Simulation summary

compound  space group  system  theory  remark  result
amorphous gallium-zinc oxide (2:1 Ga:Zn)  -  O atom (bonded to 2 Ga and 1 Zn; 2.82 Å from the defect) at an O vacancy (charge +2; the missing O was bonded to 2 Ga and 1 Zn; nearest metals Zn at 1.7 Å, Ga at 2.2 Å, Ga at 2.6 Å, Ga at 3.1 Å and Zn at 3.1 Å)  HSE06 on r²SCAN geometries  such values missed their lab check; a learned potential made the glass; includes a lasting rearrangement of the glass  quadrupole coupling C_Q of ¹⁷O 6.15 MHz
amorphous gallium-zinc oxide (1:5 Ga:Zn)  -  Zn atom (with a share of the trapped electrons; neighbours O at 1.99, 1.99 and 2.00 Å; nearest metal Ga at 2.38 Å; 2.64 Å from the defect) at an O vacancy holding one H (charge -1; as H on metal; the missing O was bonded to 1 Ga and 3 Zn; nearest metals Ga at 1.7 Å, Zn at 1.8 Å, Zn at 2.3 Å, Zn at 2.6 Å and Zn at 3.1 Å)  HSE06 on r²SCAN geometries  such values missed their lab check; a learned potential made the glass; it may ionize in a larger cell; metals trap two of the electrons, and in HSE06 such forms are almost never as stable as charge +1  quadrupole coupling C_Q of ⁶⁷Zn -11.3 MHz; field-gradient asymmetry η 0.50
NH2/H-terminated AlN(10-10) (one NH2 on each surface Al, one H on each surface N)  -  band of the antisymmetric N-H stretch of weakly hydrogen-bonded NH2 bonded to Al (2 modes per cell) at the reacting site after the step N-H* + N-Hf(NH2)3* → (N)2Hf(NH2)2* + NH3 (earlier: HfCl4 binds at N-H and loses Cl as HCl, then NH3 replaces the grafted group's Cl with NH2, releasing HCl (three times)), 0.9 nm² per periodic cell  r²SCAN+rVV10  not checked against measurements; the product may have lower forms  infrared intensity (per cell, field normal to the surface) 0.0 km/mol
tetragonal (P42/nmc) HfO2 with Mg on 3.12% of the cation sites and Mo on 3.12% of the cation sites  -  stress-free, one quasi-random Hf30MgMoO64 cell  DFT-PBEsol  the same calculation in r2SCAN+rVV10 missed its lab check  energy relative to the polar Pca21 phase 49.5 meV per formula unit
CH2CO adsorbed on Ir(100)  -  -  RPBE//rev-vdW-DF2  the same calculation in rev-vdW-DF2 missed its lab check  adsorption energy (negative if bound) -1.35 eV; formation energy (against CH4(g), H2O(g) and H2(g)) 2.60 eV
bare Pt(111)  -  O atom (in O2; bonded to O, and to Pt of the surface) of reacted O3 (split into O2 (on Pt) and O (on Pt)), coverage 0.94 per nm²  r²SCAN+rVV10  other products may be lower  bond length O-O 1.39 Å; bond length O-Pt (to the surface) 2.00 Å; height above the adsorbate-free surface's top heavy atom 1.8 Å
β-Si3N4(0001) (NH2: 6.0 nm⁻², NH: 6.0 nm⁻²)  -  band of the N-C stretch of CH3 bonded to N (mixed with the N-C stretch of CH2 bonded to C and N; C-C stretch of CH3 bonded to C; one mode per cell) at the reacting site after the step N-Hf(NH2)(NEtMe)2* + NH3 → N-Hf(NH2)2(NEtMe)* + HNEtMe (earlier: Hf(NEtMe)4 binds at N-H and loses NEtMe as HNEtMe, then NH3 replaces the grafted group's NEtMe with NH2, releasing HNEtMe), 1.5 nm² per periodic cell  rev-vdW-DF2  not checked against measurements; the product may have lower forms  infrared intensity (per cell, field normal to the surface) 2.2 km/mol
wurtzite AlN (10-10) slab model (space group P63mc, 6 cation layers, no substrate)  -  unpassivated slab, 3×2 in-plane supercell, 1 Sc in place of Al per 92 Å², dopants in the outermost cation plane  LDA on r²SCAN+rVV10 geometries  not checked against measurements  solution energy (taking up rock-salt ScN and giving off wurtzite AlN) 0.244 eV per Sc; change on doping in the vacuum-level step (face near the dopants minus far face) -0.54 eV
bare C54-TiSi2(001)  -  recoil ejection of Ti from the surface, kick along the outward normal to the Ti atom, which has 2 Ti-Ti and 8 Ti-Si bonds to the surface and lies 0.07 Å below the highest atom, 1.57 nm² cell at 0 K, one trajectory after a recoil of 7.239 eV  r²SCAN molecular dynamics  -  magnetic moment within the Ti's atomic spheres (at 9.79 fs) 0.00 μB; magnetic moment within the Ti's atomic spheres (at 20.92 fs) 1.46 μB; magnetic moment within the Ti's atomic spheres (at 33.46 fs) 1.85 μB; magnetic moment within the Ti's atomic spheres (at 45.49 fs) 2.07 μB; magnetic moment within the Ti's atomic spheres (at 62.5 fs) 2.22 μB; magnetic moment within the Ti's atomic spheres (at 79.49 fs) 2.30 μB
gas-phase ligand-exchange reaction TiBr4 + In(CH3)3 → Ti(CH3)Br3 + In(CH3)2Br  -  -  ωB97X-D3(BJ)  -  Ti-C distance (new bond in the first product) 2.01 Å; Ti-C Mayer bond order (new bond in the first product) 1.23; Hirshfeld charge on the Ti in the first product 0.37 e; In-Br distance (new bond in the second product) 2.49 Å; In-Br Mayer bond order (new bond in the second product) 0.93; Hirshfeld charge on the In in the second product 0.59 e
a free-standing (0001) film of 7 cation layers cut from wurtzite (P63mc) AlN  -  2×2 cell, with 3 × (OH⁻ added on the positive face and H⁺ added on the negative face), doped with 1 La for Al per 33 Å² cell, dopants in the outermost cation layer at the polarization's positive face  one-shot HSE06 on r²SCAN+rVV10 orbitals and geometries  the same calculation in r2SCAN+rVV10 missed its lab check; includes a lasting rearrangement of the host  segregation energy from the film's middle (negative if favorable) -5.636 eV per La
GaAs  F-43m  Sb on As's site at the Ga core of the Lomer edge dislocation, Burgers vector 1/2⟨110⟩, line along ⟨110⟩, glide plane (001), core structure: 5/7 ring, one defect per 16.0 Å of line  DFT (r2SCAN)  this method missed its lab check in Si; the crystal between the cell's cores is strongly sheared  binding energy to the dislocation (positive if they attract, Fermi level 0.24 eV above the valence band) 0.76 eV; binding energy to the dislocation (positive if they attract, Fermi level 0.37 eV above the valence band) 0.76 eV
H3O⁺-assisted cleavage of the Si–Ge bond by HF in water for the SiH2(OH)-GeH3 cluster model of SiGe  -  associative route in 1 M pre-associated etchant with 3 extra explicit solvent waters  LC-ωPBE-D3(BJ)/SMD//B3LYP-D4  this method missed its lab check  Gibbs energy of the reactant complex relative to the separated reactants (25 °C) 28.4 kJ/mol; Gibbs energy of the first transition state relative to the separated reactants (Si-F forms and H transfer, 25 °C) 74.6 kJ/mol; Gibbs energy of the intermediate relative to the separated reactants (adduct, 25 °C) 75.2 kJ/mol; Gibbs energy of the second transition state relative to the separated reactants (Si-Ge breaks and 2 H transfers, 25 °C) 103.6 kJ/mol; Gibbs energy of the product complex relative to the separated reactants (25 °C) -79.5 kJ/mol
an O vacancy in amorphous In-Ga-Zn oxide (In:Ga:Zn = 1:3:2)  -  168-atom sample no. 1  HSE06 (relaxed in HSE06) + transition-state theory with r²SCAN prefactors  a learned potential made the glass; not checked against measurements; corrected for the glass's own relaxation  log10 of the defect's diffusivity in cm²/s (charge +2, at 100 °C) -23.0; log10 of the defect's diffusivity in cm²/s (charge +2, at 200 °C) -18.4; log10 of the defect's diffusivity in cm²/s (charge +2, at 300 °C) -15.5; log10 of the defect's diffusivity in cm²/s (charge +2, at 400 °C) -13.4
Cu(CF2C(O)CHC(CF3)O)(cod) adsorbed on Al/Cu-terminated η2-CuAl(001) (axes b < c < a)  -  cod: 1,5-cyclooctadiene  optB88-vdW//rev-vdW-DF2  the same calculation in rev-vdW-DF2 missed its lab check  formation energy (against Cu(s), CH4(g), H2O(g), HF(g) and H2(g)) 13.94 eV
indium gallium zinc oxide (InGaZnO4)  P2/m  Al incorporated on the Zn sublattice complexed with interstitial O, cation-ordered cell, M = 0 μB at charge +1, M = 1 μB at charge 0, metastable structure in charge state +1  HISS  a lower electronic state was found; one charge is never the lowest (negative U); from an extrapolated curve; such values missed their lab check  relaxation energy (charge 0, from the geometry of charge +1) 4.16 eV; Huang Rhys factor (charge 0, from the geometry of charge +1) 110